We ran HSE06 + spin-orbit coupling on Ge/Si1−xGex (x = 0.25), (001) orientation, at the in-plane lattice constant of Ge and found that its conduction band offset ΔE_c (positive if lower in Ge) is -0.575 eV, its valence band offset ΔE_v (positive if lower in Si0.75Ge0.25) is 0.396 eV, its calculated band gap of Ge is 0.716 eV and its calculated band gap of Si0.75Ge0.25 is 0.537 eV.